- low-density non-crystalline InGaZnO4 (mass density 4.75 g/cm³), O atom (bonded to 3 In; 3.75 Å from the defect) at interstitial H (charge -1; as a hydroxyl; nearest metals Zn at 2.4 Å, In at 2.7 Å, In at 2.8 Å, Zn at 2.9 Å and In at 2.9 Å): HSE06 on r²SCAN geometries (remark: such values missed their lab check; a learned potential made the glass; metals trap two of the electrons, and in HSE06 such forms are almost never as stable as charge +1; includes a lasting rearrangement of the glass) ¹⁷O NMR quadrupolar coupling parameter C_Q 5.40 MHz